Computed values

compound, space group, observed, functional, result
Mg2SiO4, Cmmm, "Mg2SiO4 (forsterite, Pnma): density 3.2 g/cm³ (specific gravity)", DFT-r2SCAN, density 3.42 g/cm³; energy above competing phases 150 meV/atom; cohesive energy 5.71 eV/atom
Co3Cu5, P4/mmm, -, DFT-r2SCAN, bulk modulus 178 GPa
Cs12BaI14, R-3, -, DFT-r2SCAN, shear modulus 7 GPa; Young's modulus 17 GPa
α-AuSe, -, -, optB86b-vdW, magnetic moment 0.00 μB per atom
Mn2MoO6, Cm, -, r²SCAN+U, net moment per magnetic atom with spins free to turn 4.00 μB
Hf(CO3)2, P21/c, -, r²SCAN+rVV10, calculated band gap 4.20 eV
MgNi2Bi, P-3, -, r²SCAN+rVV10, volume 17.5 Å³ per atom
Mn2VO5, C2/c, -, r²SCAN+U, shear modulus 55 GPa; Young's modulus 142 GPa